First-principles data

CO on the Si-terminated ZrSi$_{2}$(021) surface (axes c < a < b) was studied in detailed balance with unit sticking on r2SCAN+rVV10//rev-vdW-DF2 (remark: the same calculation in rev-vdW-DF2 missed its lab check on binding energies), where its base-10 logarithm of the desorption rate constant in s⁻¹ at 200 °C equals 4.3, its base-10 logarithm of the desorption rate constant in s⁻¹ at 300 °C equals 6.2 and its base-10 logarithm of the desorption rate constant in s⁻¹ at 400 °C equals 7.6.